{"formula": "Rh3In4", "sg": "R-3m", "xc": "PET-OMat-S (machine-learned potential)", "volume [Å³/atom]": 18.9}